Calculated properties

crystal & system & method & remark & quadrupole coupling C_Q of ⁶⁷Zn [MHz] \\
\hline
amorphous InGaZnO4 (cooled at 3 K/ps) & Zn atom (bonded to 4 O at 1.89 to 2.04 Å), defect-free, quenched sample 4 & HSE06 on r2SCAN geometries & such values missed their lab check; a learned potential made the glass & 20.3 \\